Calculated properties

1. clean Mo(110), reaction HfCl4 → HfCl3* + Cl* at a full inhibitor layer of pyridine (bound by pyridine → C5H4N* + ½ H2; 4.6 per nm²), 1.54 nm² cell: r²SCAN+rVV10 dTS(Hf–Cl), reacting atoms 3.55 Å, dTS(Cl–Mo), reacting atoms 2.51 Å
2. clean W(110), reaction HfCl4 → HfCl3* + Cl* at a full inhibitor layer of benzotriazole (bound by benzotriazole → C6H5N3*; 2.0 per nm²), less one molecule per cell,, 1.48 nm² cell: r²SCAN+rVV10 dTS(Hf–Cl), reacting atoms 3.30 Å, dTS(Cl–W), reacting atoms 2.51 Å
3. clean Cu(111), reaction HfCpCl3 → Hf(C5H5)Cl2* + Cl* (HfCpCl3 = trichloro(cyclopentadienyl)hafnium) at a full inhibitor layer of aniline (bound by aniline → C6H6N* + ½ H2; 5.4 per nm²), less one molecule per cell,, 1.48 nm² cell: r²SCAN+rVV10 dTS(Hf–Cl), reacting atoms 3.54 Å, dTS(Cl–Cu), reacting atoms 3.48 Å
4. clean Ru(0001), reaction HfCl4 → HfCl3* + Cl* at a full inhibitor layer of methanesulfonic acid (bound by MeSO3H → CH3SO3* + ½ H2; 5.7 per nm²), 1.57 nm² cell: r²SCAN+rVV10 (remark: includes a rearrangement of the surface; the inhibitors move aside, over an unknown barrier) dTS(Hf–Cl), reacting atoms 2.54 Å, dTS(Cl–Ru), reacting atoms 3.22 Å
5. bare TiC(100), reaction HfCl4 → HfCl3* + Cl* at a full inhibitor layer of butanethiol (bound by BuSH → C4H9S* + H*; 2.5 per nm²), less one molecule per cell,, 1.21 nm² cell: r²SCAN+rVV10 dTS(Hf–Cl), reacting atoms 3.68 Å, dTS(Hf–Ti), reacting atoms 3.27 Å, dTS(Cl–C), reacting atoms 2.95 Å